Computed values

r²SCAN run on TlGaSe2 (space group I4/mcm), (100) surface, 11.7 Å film finished: EA = 4.81 eV
PBE+D3(BJ) run on CdBrI (space group #156), sheet, 1 layer thick (remark: doubtful) finished: EA = 3.91 eV
PBE0@PBE run on Ga2AlN3 (space group P3m1), (11-20) surface, 7.9 Å film finished: EA = 3.19 eV
WC run on ordered Hg0.5Zn0.5F2, (100) film, thickness ≈ 10 Å, indexed as {110} in the underlying tetragonal cell, Cl substituted for the outermost F finished: EA = 5.91 eV
PBE+D3(BJ) run on HgSbS3 (space group #2), sheet, 1 layer thick finished: EA = 4.91 eV
AM05 run on In2NAs (space group #156), (11-20) face, 5.8 Å thin film finished: EA = 4.35 eV
optB88-vdW run on hafnium(IV) sulfide, sheet finished: EA = 5.28 eV
DFT-LDA run on ordered SrSe0.5S0.5 (space group #123), (110) face, 12.4 Å thin film finished: EA = 1.90 eV
rev-vdW-DF2 run on ZrSnF6 (space group #13), sheet, 1 layer thick finished: EA = 2.25 eV
GGA-PBEsol run on BiSbBr6, sheet finished: EA = 4.21 eV
r²SCAN run on ordered Si0.5Sn0.5 (space group #8), (010) face, H-capped slab of thickness 8.4 Å finished: EA = 3.51 eV
HSE run on ordered Sc0.5In0.5N, (010) film, ~8 Å slab cut parallel to the {110} planes of the cubic parent structure finished: EA = 3.92 eV
GGA-PBEsol run on ZrSiC2 (space group #156), (11-20) face, 8.2 Å thin film (remark: doubtful: the cells may differ in a second way, such as a distortion that only some of them made, so their differences needn't come from the stated change) finished: EA = 3.18 eV
RPBE+D3 run on ordered Cd0.5Hg0.5S, (11-20) film, ~8 Å slab cut parallel to the {110} planes of the cubic parent structure finished: EA = 4.50 eV
rev-vdW-DF2 run on PtSnSe4 (space group #12), sheet, 2 layers thick finished: EA = 5.04 eV
HSE06@PBE run on massicot (plumbous oxide), sheet, 1 layer thick finished: EA = 1.94 eV